Computed values

Crystal & Space group & Theory & Result \\
\hline
IrMnHf2 & P4/mmm & r2SCAN & principal EFG component V_zz at the Hf site 3.07 ×10²¹ V/m²; quadrupole asymmetry parameter for hafnium 0.05; modulus of the hafnium nuclear quadrupole coupling e²Qq/h 250 MHz; highest pure quadrupole resonance frequency of hafnium 53.6 MHz \\
Au2Ag3Sc4 & P-3m1 & r2SCAN & principal EFG component V_zz at the Au site 12.3 ×10²¹ V/m²; quadrupole asymmetry parameter for gold 0.00; modulus of the gold nuclear quadrupole coupling e²Qq/h 163 MHz; highest pure quadrupole resonance frequency of gold 81.4 MHz \\